F interstitial at the B20-CoSi(001)/Ru(0001) CSL interface, one solute atom per 0.96 nm², matched at 5:15 surface cells, rotated by 11.6°, Ru strained by 2.5% and -1.4% by r2SCAN (remark: not checked against measurements; an idealized interface, with no sites tried inside the Ru; r2SCAN probably overstates its magnetism; may not be fully relaxed; the host has moments that may be an artifact; the interface was relaxed in a higher electronic state; the conductor would break within itself first) -> surface segregation energy of an interstitial solute from bulk CoSi onto the CoSi fracture surface (< 0 when bound) -6.50 eV